formula & symmetry & system & functional & result \\
\hline
MoN3Ta2 & R32, rhombohedral & -1% strain applied along the [0001] axis & PET-MAD-S 1.6 (machine-learned potential) & volume 10 Å³ per atom \\
PdSiZr & Pnma, orthorhombic & - & HSE06 & calculated electronic band gap 0.0 eV \\
F6NiW & R-3, rhombohedral & - & MGGAC & net magnetic moment μ 0.0 μ_B/atom \\
Pd3Si2 & R-3m & -1.2% biaxial strain in the (0001) plane & MS2 & DOS within ~0.2 eV of EF 0.457 states/eV per atom \\